Calculated properties

Within LAK ΔSCF on r²SCAN geometries, the O atom (of those within 4 Å) whose 1s level changes most at an O vacancy (charge +2) in reduced-density amorphous InGaZnO4 (ρ = 5.24 g cm⁻³) (remark: not checked against measurements; a learned potential made the glass; without the cell's charged background, about 0.2 eV higher per unit of positive charge; some sites aren't minima in HSE06; most sites include a lasting rearrangement of the glass) is found to have an O 1s BE shift vs. the defect-free film's O mean (average of 32 sites) of 0.37 eV, an O 1s binding energy minus its mean over O atoms in the defect-free film, lowest of 32 sites of -1.02 eV, a shift in O 1s core-electron binding energy (ΔCEBE) from the O average of the film without defects, maximum of 32 sites of 1.34 eV, a mean O 1s binding-energy shift of the 3 sites coordinated by 1 Ga and 2 Zn, referenced to the mean for O in the defect-free film of 0.40 eV, a mean shift in O 1s core-electron binding energy (ΔCEBE) across the 3 sites whose first coordination shell is 2 In, 1 Ga and 1 Zn, measured from the O average in the defect-free film of 0.43 eV and a mean O 1s binding-energy shift of the 3 sites coordinated by 2 In and 1 Zn, referenced to the mean for O in the defect-free film of -0.36 eV.